Calculated properties

harmonic transition-state theory on r2SCAN+rVV10//rev-vdW-DF2 run on TiI₄(a) + H(a) → TiI₃(a) + HI(a) step on the Si termination of TiSi(210) (axis lengths b < c < a) (remark: the same calculation in rev-vdW-DF2 missed its lab check on barriers; probably too high; no saddle, and the path may rise further) finished: log10 of the site-normalized forward rate constant in s⁻¹ at unit coverages, 200 °C = -6.7, log10 of the site-normalized forward rate constant in s⁻¹ at unit coverages, 300 °C = -3.0, log10 of the site-normalized forward rate constant in s⁻¹ at unit coverages, 400 °C = -0.4, log10 kb (s⁻¹ per site, unit coverages) at 300 °C = 4.5